First-principles data

r2SCAN ΔSCF predicts that a Zn atom (neighbours O at 1.84, 1.88 and 1.90 Å; nearest metal Zn at 3.02 Å; 2.11 Å from the defect) at an O vacancy (charge +2; the missing O was bonded to 2 Ga and 1 Zn; nearest metals Zn at 2.1 Å, Ga at 2.7 Å, Ga at 2.9 Å, Ga at 3.3 Å and Ga at 3.3 Å) in amorphous In-Ga-Zn oxide (In:Ga:Zn = 1:2:1) (remark: not checked against measurements; a learned potential made the glass; includes a lasting rearrangement of the glass; without the cell's charged background, about 0.2 eV higher per unit of positive charge) has a ΔBE(Zn 2p) relative to the Zn mean in the defect-free film of 0.44 eV.